DFT results

rev-vdW-DF2 run on reaction Ru(chd)(CO)3* → Ru(chd)(CO)2* + CO* on Ru(10-15) precovered with 1.2 chd per nm², 1.69 nm² cell, chd: 1,3-cyclohexadiene (remark: this method missed its lab check on clean surfaces' barriers; an adsorbed state may be short-lived) finished: barrier height from the adsorbed reactant to the transition state = 0.08 eV
r²SCAN+rVV10//rev-vdW-DF2 run on the reaction CH3NH2* → CH2NH2* + H* on Si-terminated Mo5Si3(110) (remark: the same calculation in rev-vdW-DF2 missed its lab check) finished: barrier height from the adsorbed reactant to the transition state = 0.96 eV, apparent activation energy relative to the gas-phase reactant = -0.22 eV
optB88-vdW//rev-vdW-DF2 run on surface reaction CH3N(CH3)CHCH2(a) → N(CH3)2(a) + CH2CH(a) on NiSi(010) terminated by both Ni and Si atoms (cell with b < a < c) (remark: the same calculation in rev-vdW-DF2 missed its lab check) finished: barrier height from the adsorbed reactant to the transition state = 0.87 eV, apparent activation energy relative to the gas-phase reactant = -1.16 eV
rev-vdW-DF2 run on CoH(PF3)4(ads) → Co(PF3)4(ads) + H(ads) on CoSi2(111) (Si termination, I precoverage 4.7 nm⁻²), 1.49 nm² cell (remark: this method missed its lab check on clean surfaces' barriers) finished: barrier height from the adsorbed reactant to the transition state = 0.76 eV, apparent activation energy relative to the gas-phase reactant = 0.28 eV, TS energy shift, covered minus clean surface, gas-referenced = -0.05 eV
r²SCAN+rVV10//rev-vdW-DF2 run on the reaction IrCp(CO)2* → IrCp(CO)* + CO* on Ir(111) (remark: the same calculation in rev-vdW-DF2 missed its lab check; an adsorbate's ring lies on the surface, and has nearly left its metal) finished: barrier height from the adsorbed reactant to the transition state = 0.30 eV
r²SCAN+rVV10//rev-vdW-DF2 run on reaction Rh(cyclo[CCH2CH2CHCHCH2CH2CH])(acac)* → Rh(acac)* + cyclo[CCH2CH2CHCHCH2CH2CH]* on Rh(211), acac: acetylacetonate (remark: the same calculation in rev-vdW-DF2 missed its lab check; an adsorbate's ring lies on the surface, and has nearly left its metal; the slab's lower magnetic state isn't used) finished: barrier height from the adsorbed reactant to the transition state = 0.08 eV
r²SCAN+rVV10//rev-vdW-DF2 run on cleavage of Si(CH3)2(N(C(CH3)(NCH3))(CH3))* into N,N'-dimethylacetamidinate (Me-amd*) and Si(CH3)2* on Co(0001), Me-amd: N,N'-dimethylacetamidinate (remark: the same calculation in rev-vdW-DF2 missed its lab check) finished: barrier height from the adsorbed reactant to the transition state = 0.36 eV
r²SCAN+rVV10//rev-vdW-DF2 run on reaction cyclo[CH2CH2CHCHCH]* → CpH* + H* on Mo/Si-terminated tetragonal MoSi2(110) (remark: the same calculation in rev-vdW-DF2 missed its lab check) finished: barrier height from the adsorbed reactant to the transition state = 0.46 eV
RPBE//rev-vdW-DF2 run on SiH2I2* → SiH2I* + I* on TaSi2(10-12), Si-terminated, 7.9 CH3 nm⁻² precoverage, 1.53 nm² cell (remark: the surface itself rearranges; an adsorbed state may be short-lived; it may split as it lands; the layer has a lower arrangement that the search missed; a lower path, on which other bonds change too, may exist; the barrier may be too low, as DFT didn't follow the whole path; the reactant is unbound in this method, so this means little) finished: barrier height from the adsorbed reactant to the transition state = 2.65 eV
RPBE//rev-vdW-DF2 run on reaction Ni(iPr-dad)2* → Ni(CH3CH(CH3)NCHCHNC(CH3)CH3)(iPr-dad)* + H* on Al/Ni-terminated NiAl(110) precovered with 0.6 iPr-dad per nm², 1.64 nm² cell, iPr-dad: 1,4-diisopropyl-1,4-diazabutadiene (remark: the reactant is unbound in this method, so this means little) finished: barrier height from the adsorbed reactant to the transition state = 1.51 eV
optB88-vdW//rev-vdW-DF2 run on reaction Si2H6* → 2 SiH3* on Co/Si-terminated CoSi(100) precovered with 1.9 (EtCp) per nm², 1.56 nm² cell (remark: the same calculation in rev-vdW-DF2 missed its lab check on clean surfaces' barriers; it may split as it lands; the barrier may be too high, as the path starts above the reactants' lowest state; a lower path, on which other bonds change too, may exist) finished: barrier height from the adsorbed reactant to the transition state = 1.28 eV
RPBE//rev-vdW-DF2 run on decomposition of chemisorbed or physisorbed CH3CHC to surface-bound CH2CHC and H on Si/Ti-terminated Ti5Si3(0001) (remark: the program warned about an electronic state; the barrier may be too low, as DFT didn't follow the whole path) finished: barrier height from the adsorbed reactant to the transition state = 0.69 eV